HgZn7S4Te4 (P3m1), neutral Zn vacancy (site 4 of 7), 48-atom cell
functional: r2SCAN meta-GGA
calculated largest eigenvalue gap in the neighborhood of the Fermi level: 0.393 eV
calculated gap between the highest occupied and lowest unoccupied levels: 0.000 eV

trigonal CuHf2Zn6 (P-3m1)
functional: DFT (PBEsol)
electronic density of states near the Fermi level (within about 0.4 eV): 0.599 states/eV per atom

orthorhombic Mg3SSe2 (Immm)
functional: HSEsol
calculated minimum vertical band gap: 2.839 eV

tetragonal ordered Mg0.5Zn0.5O (P4/nmm), (100) slab, 6.0 Å slab
functional: DFT (PBEsol)
calculated Eg: 0.86 eV
experimental value: Mg0.5Zn0.5O (alloy): band gap = 4.5 eV (film)

Ba2MgAu (R3m), (11-20) surface, 9.5 Å film
functional: vdW-DF-C09
calculated Eg: 0.00 eV

tetragonal Hf4N4Ti (I4/m), (001) slab, 9.0 Å slab
functional: r2SCAN meta-GGA
electronic density of states near the Fermi level (within about 0.2 eV): 0.414 states/eV per atom

rhombohedral CaNi2Sb2Zr (R3m)
functional: DFT-LDA
calculated minimum vertical band gap: 0.765 eV

KLa2MnO5 (Immm)
functional: SevenNet-0 (machine-learned potential)
highest Γ-point phonon frequency of the simulation cell: 491.7 1/cm

triclinic CdHg2O6Se (P-1), (100) slab, 11.9 Å slab
functional: r2SCAN meta-GGA
calculated minimum vertical band gap: 1.842 eV

trigonal CsF6HgRb (P3m1), neutral Rb self-interstitial, calculated in a cell of 27 atoms
functional: DFT-LDA
remark: doubtful: the average over energy may be far from the value at the Fermi level itself, and can even change the other way
electronic density of states near the Fermi level (within about 0.4 eV): 0.571 states/eV per atom

SbAsTe3 (Pnma), I substituting for Te (next to 1 As and 2 Sb), 1 in 24
functional: MS1
remark: doubtful: it includes the strain energy of another functional's geometry
substitution energy E_sub: 0.20 eV

tetragonal Mn2NbZr (P4/mmm)
functional: DFT-LDA
calculated Eg: 0.00 eV